Computed values

| compound | space group | case | method | remark | result |
|---|---|---|---|---|---|
| O8SiWY2 | I-4 | - | RS-DDH | - | calculated smallest valence-to-conduction band gap at the same k-point 5.146 eV |
| niobium vanadium bromide NbVBr6 | P-31m | at the lattice parameters of NbVI6 | r²SCAN+D3(BJ) | - | largest single-site spin moment (m_max) 2.524 Bohr magnetons |
| MoS2Se4Sn2 | C2/m | - | HSE06 | - | calculated bandgap 0.0 eV |
| Ti-Mo compound Ti2Mo3 | R-3m | at the lattice parameters of V2Mo3 | r²SCAN+SOC | - | electronic density of states near the Fermi level (within about 0.2 eV) 0.828 states/eV per atom |
| dysprosium manganese antimonide DyMnSb2 | P4/nmm | - | HSE06 | - | net magnetization 1.4 μ_B/atom |
| manganese nitride Mn4N | Pm-3m | uniaxial [111] strain of -1.6% | HSE06 | - | calculated bandgap 0.0 eV |
| InAl7As7P | Cm | at 8 GPa | HSE06 | - | calculated smallest valence-to-conduction band gap at the same k-point 1.940 eV |
| TiMoCo6 | P-6m2 | -3% biaxial strain in the (0001) plane | LDA | - | electronic density of states near the Fermi level (within about 0.2 eV) 0.928 states/eV per atom |
| tungsten molybdenum oxide WMo2O8 | P-3m1 | - | LDA (VWN) | - | electronic density of states near the Fermi level (within about 0.4 eV) 0.279 states/eV per atom |
| BaGe2Te3 | P-3m1 | at the lattice parameters of BaSn2Te3 | HSE06 | - | calculated bandgap 1.3 eV |
| scandium ruthenium selenide Sc6RuSe2 | P-62m | - | SCAN | - | electronic density of states near the Fermi level (within about 0.2 eV) 0.912 states/eV per atom |
| BaNiIrSi2 | I-4m2 | - | LDA | doubtful: it relaxed to a cell whose proportions differ from the given one's by over 8% | volume per atom 19 Å³/atom |